{"compound": "silicon on the scandium sublattice at the (113)[1-10] symmetric tilt CSL boundary (Σ = 11) in the L1_2 phase of Al3Sc", "system": "solute swapped for a Sc atom 1.4 Å from the plane of the boundary, one per 1.11 nm² of boundary area", "method": "r²SCAN", "remark": "not checked against measurements", "E_seg relative to a substitutional site in bulk Al3Sc (negative if bound) [eV]": -1.36}
{"compound": "gaseous MgH(NEtMe)", "system": "name: (ethylmethylamido)hydridomagnesium", "method": "PBE0-D3(BJ)//ωB97X-D3(BJ)", "remark": "not checked against measurements", "vertical ionization energy [eV]": 7.30, "adiabatic ionization energy (AIE) [eV]": 7.04, "electron affinity (adiabatic) [eV]": 0.30, "anion vertical detachment energy [eV]": 0.96}
{"compound": "amorphous Ga-Zn oxide (Ga:Zn = 2:1)", "system": "O atom (bonded to 2 Ga and 1 Zn; 3.49 Å from the defect) at interstitial H (charge -1; as a hydroxyl; nearest metals Zn at 2.6 Å, Zn at 2.6 Å, Zn at 2.6 Å, Zn at 2.7 Å and Zn at 2.7 Å)", "method": "r²SCAN", "remark": "not checked against measurements; a learned potential made the glass; metals trap two of the electrons, and in HSE06 such forms are almost never as stable as charge +1; includes a lasting rearrangement of the glass; without the cell's charged background, about 0.2 eV higher per unit of positive charge; with the core hole its sign may differ", "O 1s binding energy shift without final-state effects, relative to the O average in the defect-free film [eV]": -0.32, "defect-induced initial-state shift in the O 1s binding energy of the same atom [eV]": 0.10}
{"compound": "the gas-phase dissociative electron attachment e⁻ + Ir(CO)(PF3) → Ir(PF3)⁻ + CO", "method": "ωB97M-V//ωB97X-D3(BJ)", "remark": "not checked against measurements; unsure, as CCSD(T) disagrees; includes a large, rough spin-orbit shift; a ground state's spin is unsure", "thermochemical reaction threshold ΔE(0 K) [eV]": 0.97}